Calculated properties

formula & system & theory & remark & result \\
\hline
low-density a-InGaZnO$_4$ (ρ = 5.53 g/cm³) & Ga atom (bonded to 4 O at 1.82 to 1.88 Å) (the lower in coupling of 2 such), pristine, quenched model 1 & r²SCAN & such values missed their lab check; a learned potential made the glass; the sign means little, as η is near 1 & nuclear quadrupole coupling constant C_Q of ⁷¹Ga 12.4 MHz; quadrupolar asymmetry parameter η$_Q$ 0.98 \\
Ga-Zn-O in the amorphous phase (Ga:Zn at. ratio 5:1) & Ga atom (bonded to 4 O; to 5 O without the defect; 2.55 Å from the defect) at interstitial H (charge -1; as H on metal; nearest metals Ga at 1.6 Å, Ga at 2.5 Å, Ga at 2.8 Å, Ga at 3.0 Å and Ga at 3.3 Å) & HSE06 on r²SCAN geometries & such values missed their lab check; a learned potential made the glass; usually not the lowest form at this charge & nuclear quadrupole coupling constant C_Q of ⁷¹Ga -28.8 MHz \\
amorphous 1:3:6 indium-gallium-zinc oxide & Ga atom (bonded to 4 O; 3.77 Å from the defect) at an O vacancy holding one H (charge -1; as H on metal; the missing O was bonded to 1 Ga and 2 Zn; nearest metals Ga at 1.5 Å, Zn at 1.7 Å, Zn at 1.8 Å, Zn at 2.7 Å and Ga at 3.3 Å) & r²SCAN & such values missed their lab check; a learned potential made the glass; metals trap two of the electrons, and in HSE06 such forms are almost never as stable as charge +1 & nuclear quadrupole coupling constant C_Q of ⁷¹Ga -18.2 MHz; quadrupolar asymmetry parameter η$_Q$ 0.60 \\
In-Ga-O in the amorphous phase (In:Ga at. ratio 1:1) & Ga atom (neighbours O at 1.84, 1.84 and 1.89 Å; H at 1.66 Å; nearest metal Ga at 3.12 Å; 1.66 Å from the defect) at an O vacancy holding one H (charge -1; as H on metal; the missing O was bonded to 1 In and 2 Ga; nearest metals Ga at 1.9 Å, Ga at 2.1 Å, In at 2.2 Å, In at 3.5 Å and Ga at 3.7 Å) & HSE06 on r²SCAN geometries & such values missed their lab check; a learned potential made the glass; metals trap two of the electrons, and in HSE06 such forms are almost never as stable as charge +1 & nuclear quadrupole coupling constant C_Q of ⁷¹Ga -14.5 MHz; quadrupolar asymmetry parameter η$_Q$ 0.49 \\
amorphous Ga-Zn oxide (Ga:Zn = 1:2) & Ga atom (bonded to 4 O; 3.12 Å from the defect) at interstitial H (charge +1; as a hydroxyl; nearest metals Ga at 2.4 Å, Zn at 2.5 Å, Zn at 2.5 Å, Zn at 2.6 Å and Zn at 2.8 Å) & LAK on r²SCAN geometries & such values missed their lab check; a learned potential made the glass; includes a lasting rearrangement of the glass & nuclear quadrupole coupling constant C_Q of ⁷¹Ga 13.1 MHz \\
In-Ga-O in the amorphous phase (In:Ga at. ratio 2:1) & Ga atom (bonded to 4 O at 1.81 to 1.89 Å), pristine, quenched model 2 & LAK on r²SCAN geometries & such values missed their lab check; a learned potential made the glass & nuclear quadrupole coupling constant C_Q of ⁷¹Ga -16.4 MHz \\
amorphous In-Ga-Zn oxide (In:Ga:Zn = 5:1:3) & Ga atom (bonded to 4 O; 3.24 Å from the defect) at an O vacancy holding one H (charge -1; as H on metal; the missing O was bonded to 1 Ga and 2 Zn; nearest metals Zn at 2.0 Å, Zn at 2.0 Å, Ga at 2.1 Å, In at 2.6 Å and Ga at 3.3 Å) & r²SCAN & such values missed their lab check; a learned potential made the glass; metals trap two of the electrons, and in HSE06 such forms are almost never as stable as charge +1 & nuclear quadrupole coupling constant C_Q of ⁷¹Ga -9.6 MHz; quadrupolar asymmetry parameter η$_Q$ 0.80 \\
Ga$_2$O$_3$ (amorphous) & Ga atom (bonded to 5 O; 3.42 Å from the defect) at an O vacancy holding one H (charge -1; as H on metal; the missing O was bonded to 3 Ga; nearest metals Ga at 1.6 Å, Ga at 1.6 Å, Ga at 2.1 Å, Ga at 3.3 Å and Ga at 3.4 Å) & LAK on r²SCAN geometries & such values missed their lab check; a learned potential made the glass; metals trap two of the electrons, and in HSE06 such forms are almost never as stable as charge +1 & nuclear quadrupole coupling constant C_Q of ⁷¹Ga 6.0 MHz \\
amorphous 2:2:1 indium-gallium-zinc oxide & Ga atom (bonded to 4 O; 3.87 Å from the defect) at interstitial H (charge -1; as H on metal; nearest metals Ga at 1.6 Å, Ga at 2.4 Å, Zn at 2.5 Å, Zn at 3.0 Å and In at 3.5 Å) & HSE06 on r²SCAN geometries & such values missed their lab check; a learned potential made the glass; usually not the lowest form at this charge; includes a lasting rearrangement of the glass & nuclear quadrupole coupling constant C_Q of ⁷¹Ga -27.2 MHz \\
amorphous 4:2:3 indium-gallium-zinc oxide & Ga atom (bonded to 4 O; 3.45 Å from the defect) at an O vacancy (charge 0; the missing O was bonded to 1 In, 1 Ga and 1 Zn; nearest metals Ga at 1.5 Å, Zn at 1.6 Å, In at 2.1 Å, In at 3.2 Å and In at 3.4 Å) & r²SCAN & such values missed their lab check; a learned potential made the glass; the sign means little, as η is near 1 & nuclear quadrupole coupling constant C_Q of ⁷¹Ga -9.0 MHz; quadrupolar asymmetry parameter η$_Q$ 0.95 \\
amorphous 1:3:2 indium-gallium-zinc oxide & Ga atom (bonded to 5 O; to 4 O without the defect; 3.05 Å from the defect) at interstitial H (charge -1; as a hydroxyl; nearest metals Ga at 2.4 Å, Ga at 2.4 Å, In at 2.6 Å, In at 2.6 Å and Ga at 3.0 Å) & HSE06 on r²SCAN geometries & such values missed their lab check; a learned potential made the glass; it may ionize in a larger cell; metals trap two of the electrons, and in HSE06 such forms are almost never as stable as charge +1 & nuclear quadrupole coupling constant C_Q of ⁷¹Ga 22.5 MHz \\
amorphous Ga-Zn oxide (Ga:Zn = 2:1) & Ga atom (neighbours O at 1.86, 1.90 and 1.99 Å; H at 1.57 Å; nearest metal Ga at 3.06 Å; 1.57 Å from the defect) at an O vacancy holding two H (charge 0; as two H on metals; the missing O was bonded to 3 Ga; nearest metals Ga at 1.6 Å, Ga at 2.2 Å, Ga at 3.1 Å, Zn at 3.2 Å and Ga at 3.3 Å) & HSE06 on r²SCAN geometries & such values missed their lab check; a learned potential made the glass & nuclear quadrupole coupling constant C_Q of ⁷¹Ga -22.1 MHz; quadrupolar asymmetry parameter η$_Q$ 0.85 \\